Calculated properties

When an unsupported 10-cation-layer (101) slab cleaved from ferroelectric o-HfO₂ (Pca21) (polar c axis, bare surfaces) is calculated with r²SCAN+rVV10 (remark: not checked against measurements; it may have no barrier to the lower form; only metastable; the k-mesh can miss a band edge), the electron affinity (from the bulk band edge, polarization's positive face) is -0.01 eV and the electron affinity (from the bulk band edge, polarization's negative face) is 3.55 eV.

We ran r²SCAN+rVV10 on an unsupported 8-cation-layer (101) slab cleaved from ferroelectric o-Hf₀.₅Zr₀.₅O₂ (Pca21) ([001] polar axis, alternating Hf/Zr cation planes, OH⁻ adsorption on the positive face and H⁺ adsorption on the negative face, 3 of each per 74 Å² (1×2) cell) (remark: not checked against measurements; sensitive to the arrangement of H; the k-mesh can miss a band edge) and found that its electron affinity (from the bulk band edge, polarization's positive face) is 1.94 eV and its electron affinity (from the bulk band edge, polarization's negative face) is 0.93 eV.

We ran one-shot HSE06 on r²SCAN+rVV10 orbitals and geometries on a free-standing (001) film of 6 cation layers cut from polar orthorhombic (Pca21) ZrO2 (polar axis c, with 1 × (NH2⁻ added on the positive face and H⁺ added on the negative face) per 27 Å² cell) (remark: not checked against measurements; sensitive to the arrangement of H; the k-mesh can miss a band edge) and found that its electron affinity (from the bulk band edge, polarization's positive face) is 0.62 eV and its electron affinity (from the bulk band edge, polarization's negative face) is 1.96 eV.

We ran one-shot HSE06 on r²SCAN+rVV10 orbitals and geometries on a substrate-free alpha-Al₂O₃ film (R-3c corundum) with (11-20) orientation and 6 layers of cations (indexed using lattice parameters 4.8, 4.8 and 13.0 Å, applied biaxial strain of +2%, nothing adsorbed) (remark: not checked against measurements; the k-mesh can miss a band edge) and found that its electron affinity (from the bulk band edge, mean of both faces) is 1.73 eV.

When an isolated TiO₂(100) slab of 10 cation planes built from the α-PbO₂-like Pbcn phase (bare slab, Miller indices for a 4.5 × 5.5 × 4.9 Å cell) is calculated with one-shot HSE06 on r²SCAN+rVV10 orbitals and geometries (remark: not checked against measurements; one-shot gaps come out too wide in this compound; the k-mesh can miss a band edge), the electron affinity (from the bulk band edge, mean of both faces) is 4.23 eV.

When a substrate-free alpha-Ga₂O₃ film (R-3c corundum) with (01-12) orientation and 8 layers of cations (planes indexed using lattice constants 5.0, 5.0, 13.4 Å, after adsorption of 3 H₂O on each face of the 27 Å² cell) is calculated with one-shot HSE06 on r²SCAN+rVV10 orbitals and geometries (remark: not checked against measurements; some molecules are loosely bound and turn easily; sensitive to the arrangement of H; the k-mesh can miss a band edge), the electron affinity (from the bulk band edge, mean of both faces) is 4.50 eV.

We ran r²SCAN+rVV10 on a free-standing (110) film of 8 cation layers cut from rutile (P42/mnm) SnO2 (bare) (remark: not checked against measurements; the k-mesh can miss a band edge) and found that its electron affinity (from the bulk band edge, mean of both faces) is 6.50 eV.